With DFT-PBEsol, we obtain for BiScO3 (Pnma) (+3% uniaxial strain along [100]) an energy relative to the unstrained structure of 6.459 meV per atom and a uniaxial normal stress (compression negative) of 5.557 GPa.
With DFT-r2SCAN, we obtain for AlLa5O9 (P3m1, #156) a theoretical minimum direct band gap of 3.366 eV.